Computed values

LiAl7Si2N10 (P21) | G0W0 from r2SCAN, before the exciton | calculated band gap by G0W0, before the exciton 6.20 eV